Simulation summary

PBEsol on HSE06 geometries gives an aluminum–titanium defect pair (Al_Hf–Ti_Hf) in polar orthorhombic HfO2 [Pca2_1, #29] (charge 0, spin 1/2, about C1 symmetry, nucleus: Ti with 7 O at 1.84 to 2.70 Å, part of the defect, 2.7 Å from the atom with the most spin) (remark: transition-metal guests' couplings missed their lab check; a lower, rearranged state exists; the electron may be partly the host's own) an isotropic ⁴⁷Ti hyperfine coupling a of 0.84 MHz and an axial ⁴⁷Ti hyperfine coupling b (A∥ = a + 2b) of -0.07 MHz. r²SCAN on HSE06 geometries gives Mo on Ti's site in rutile TiO2 [P42/mnm] (charge 0, spin 1, about C2h symmetry, nucleus: Ti with 6 O at 1.93 to 2.00 Å, 3.59 Å from the atom with the most spin, mean of 2 alike) (remark: hardly checked against measurements for such a metal; in a test radical the isotropic part was over 25% off the all-electron value) an isotropic ⁴⁷Ti hyperfine coupling a of -2.31 MHz and an axial ⁴⁷Ti hyperfine coupling b (A∥ = a + 2b) of -0.33 MHz.